DFT results

We ran GGA-PBEsol on the band of the O-H stretch of weakly hydrogen-bonded OH bonded to Si (the higher in wavenumber of 2 such; one mode per cell) at the reacting site after the step O-SiMe3* + MoO2Cl2 → O-MoO2Cl* + SiMe3Cl (earlier: SiMe3(NMe2) binds at O-H and loses NMe2 as HNMe2) on α-cristobalite SiO2(101) surface with 4.9 single silanol groups per nm² (1.6 nm² cell) (remark: not checked against measurements; the product may have lower forms; rough, from few k-points) and found that its infrared intensity (per cell, summed over both in-plane directions) is 500 km/mol.